formula, space group, system, method, remark, γ_surf [J/m²]
Y4ScCu5, "P4/mmm, tetragonal", "(110) surface, 4.8 Å film", MACE-MPA-0 (machine-learned potential), -, 0.89
CuInGa3, "P21/m, monoclinic", "(010) surface, 7.8 Å film", r²SCAN+SOC, -, 0.69
Sr2AgAl, "P21/m, monoclinic", "(010) surface, 9.3 Å film", HSE12s, doubtful: it includes the strain energy of another functional's geometry, 0.62
SrHOI, "P63mc, hexagonal", "(11-20) surface, 10.5 Å film", MACE-MPA-0 (machine-learned potential), -, 0.29
RuIr, "P-6m2, hexagonal", "(11-20) surface, 6.8 Å film", HSE12s, doubtful: it includes the strain energy of another functional's geometry, 3.58
Ti6Sn2O, "Fm-3m, cubic", "(111) surface, 4.8 Å film", PBEsol, -, 1.78
Mo3Co3Al2, R32, "(10-10) surface, 10.0 Å film", r²SCAN+rVV10, doubtful: it includes the strain energy of another functional's geometry, 2.66
CdHgSeTe, Pmc21, "(110) surface, 7.7 Å film", BEEF-vdW, doubtful: it includes the strain energy of another functional's geometry, 0.18
Hf2AgZn2, "P4/mbm, tetragonal", "(100) surface, 10.0 Å film", PBEsol, -, 2.08
BaMgAsF, "P4/nmm, tetragonal", "(100) surface, 13.1 Å film", N12-SX, doubtful: it includes the strain energy of another functional's geometry, 0.79
Nb8Mn, "I4/mmm, tetragonal", "(100) surface, 9.7 Å film", optPBE-vdW, doubtful: it includes the strain energy of another functional's geometry, 2.43
YSc2Al6, "P6/mmm, hexagonal", "(10-10) surface, 20.1 Å film", SG4, doubtful: it includes the strain energy of another functional's geometry, 1.46